Calculated properties

Task: estimate the HSE06 hybrid DFT result for a (010) film of LaYIrGa (about 10 Å thick (on the ordered crystal's own axes), with In for the outermost Ga).
Answer: calculated E_gap 0.0 eV

Q: What does HISS+SOC give for a (110) slab of monoclinic NbWMo (space group C2/m) (7.8 Å thick film)?
A: The calculated E_gap is 0.0 eV.